In$_4$As$_3$Sb [Pmm2, #25], sulfur-on-arsenic substitution (site 2 of 2), 1 in 12 by PET-OMAD-S+D3(BJ) (machine-learned potential) => substitution energy -0.78 eV
(1 1 0)-oriented AuAsTe surface [P2$_1$/c, #14], 8.4 Å film by HSE06 hybrid DFT (remark: doubtful: it includes the strain energy of another functional's geometry) => surface energy 0.37 J/m2
(0 1 0)-oriented NiCu$_2$O$_3$ surface [Pmmn, #59], 4.7 Å film by HSEsol (remark: not the ground state) => density of states within about 0.2 eV of the Fermi level 0.212 states/eV per atom, spin polarisation near the Fermi level -1.50 %
HfGa2 [Cmmm], (100) surface, 7.9 Å film by r2SCAN meta-GGA => work function 4.31 eV
Hg$_3$CdSe$_4$ [I$\bar{4}$2m, #121], chlorine-on-selenium substitution, 1 in 16 by r2SCAN meta-GGA => substitution energy -0.33 eV
(1 0 0)-oriented AlPd$_2$Sr surface [Pmmn, #59], 8.6 Å film by DFT-LDA => work function 3.76 eV
(1 0 1)-oriented Ni$_4$CaSi$_2$ surface [I4/mcm, #140], 10.1 Å film by MGGAC (remark: doubtful: the cells may differ in a second way, such as a distortion that only some of them made, so their differences needn't come from the stated change) => density of states within about 0.2 eV of the Fermi level 0.538 states/eV per atom
(1 1 0)-oriented AgAuLa$_2$Mg$_4$ surface [Amm2, #38], 4.0 Å film by DFT (PBEsol) (remark: doubtful) => density of states within about 0.2 eV of the Fermi level 0.959 states/eV per atom
Al$_6$GaP$_6$As [R3m, #160] by HISS => calculated widest gap near the Fermi level 2.337 eV, calculated gap between filled and empty levels 2.337 eV
GaMn$_8$Ge$_3$ [Amm2, #38] by DFT (PBEsol) => density of states within about 0.4 eV of the Fermi level 0.999 states/eV per atom, spin polarisation near the Fermi level 16.80 %, largest spin moment on one atom 2.290 μB
CuBaO$_4$ [P$\bar{1}$, #2] by HSE12s => calculated smallest direct gap 2.368 eV
Al$_2$CuNiRu$_2$ [P4mm, #99], neutral vacancy on the ruthenium sublattice (next to 8 Al, 1 Ni and 5 Ru), 24-atom cell by DFT-LDA => density of states within about 0.4 eV of the Fermi level 0.857 states/eV per atom
GaInSe$_2$ [P3m1, #156] by PBEsol+D3 (remark: doubtful: it includes the strain energy of another functional's geometry) => formation energy -0.51 eV/atom
SnMgCu$_2$STe$_3$ [Cm, #8] by HSE06 hybrid DFT => calculated band gap 1.06 eV
(1 0 0)-oriented AuBa$_2$ surface [I4/mcm, #140], 15.7 Å film by r2SCAN+rVV10 => density of states within about 0.2 eV of the Fermi level 0.971 states/eV per atom
(1 0 0)-oriented Mo$_3$TaTi surface [Fmm2, #42], 9.5 Å film by vdW-DF => work function 3.22 eV
Mn2FeGeN [I4/mcm], Sn substituting for Ge, 1 in 8 by DFT (PBEsol) (remark: doubtful) => lattice constant a 5.220 Å, lattice constant c 7.550 Å, mean distance from the doped site to its 8 nearest neighbours 2.610 Å, change in volume per atom 1.766 %
(11$\bar{2}$0)-oriented Hf$_6$CN$_2$ surface [P$\bar{3}$1m, #162], 8.3 Å film by HISS => calculated band gap 0.00 eV
GaAlCu$_4$Au$_2$Mg$_8$ [P2/m, #10] by PET-OMat-S (machine-learned potential) => elastic Debye temperature 255.2 K
Pt$_3$Nb$_2$ [C2/m, #12], iron-on-platinum substitution (next to 8 Nb and 4 Pt), 1 in 21 by r2SCAN+rVV10 (remark: doubtful: it includes the strain energy of another functional's geometry) => substitution energy 2.26 eV
Sb$_6$Se$_2$Te$_7$ [P1, #1], bismuth-on-antimony substitution (site 6 of 6), 1 in 12 by r2SCAN+D3(BJ) (remark: doubtful: it includes the strain energy of another functional's geometry) => substitution energy -0.34 eV
Pb$_2$FeLiO$_6$ [C2/c, #15] by DFT (PBEsol) (remark: not the ground state) => calculated band gap 0.00 eV
Zr2MoB6 [P6/mmm], Sc substituting for Zr, 1 in 12 by DFT-LDA (remark: doubtful: it includes the strain energy of another functional's geometry) => substitution energy -0.30 eV
(1 1 0)-oriented Ir$_3$Ba$_2$O$_8$ surface [C2/m, #12], 5.6 Å film by DFT-LDA (remark: doubtful: it includes the strain energy of another functional's geometry) => surface energy 1.01 J/m2